Simulation summary

H interstitial at the In core of the perfect 60° dislocation in InP [No. 216] (Burgers vector 1/2⟨110⟩, line along ⟨110⟩, glide plane (111), core structure: glide set, with a 5/7 ring and a single period, one defect per 16.7 Å of line) was studied in HSE06 on r2SCAN geometries (remark: not checked against measurements; includes the potential of a charged line, which depends on the cell), where its Fermi level above the bulk VBM at which the defect at the core changes between charge states +1 and -1 equals 0.90 eV.
Na interstitial at the Si core of the vacancy-type Frank partial in SiC [No. 186] (polytype 4H, Burgers vector b = 1/4[0001], line sense ⟨11-20⟩, fault lying in (0001), best core structure located, defects 12.3 Å apart along the core) was studied in r2SCAN (remark: not checked against measurements), where its Fermi level above the bulk VBM at which the defect at the core changes between charge states +2 and +1 equals 0.70 eV and its Fermi level above the bulk VBM at which the defect at the core changes between charge states +1 and 0 equals 1.33 eV.
C_i at the core of the undissociated 60° dislocation in C [No. 227] (Burgers vector 1/2⟨110⟩, line along ⟨110⟩, glide plane (111), core structure: glide set, with a 5/7 ring and its core atoms paired along the line, one defect per 10.1 Å of line) was studied in HSE06 on r2SCAN geometries (remark: not checked against measurements), where its 0/-1 charge-state transition energy in the bulk crystal, away from the dislocation, referenced to the bulk valence band edge equals 4.22 eV.
Within HSE06 on r2SCAN geometries, P_B at the B core of the 30° Shockley partial dislocation in BP [No. 216] (Burgers vector 1/6⟨112⟩, line along ⟨110⟩, glide plane (111), core structure: glide set, with its core atoms paired along the line, one defect per 12.8 Å of line) (remark: not checked against measurements; includes the potential of a charged line, which depends on the cell) is found to have a Fermi level above the bulk VBM at which the defect at the core changes between charge states +2 and +1 of 1.28 eV.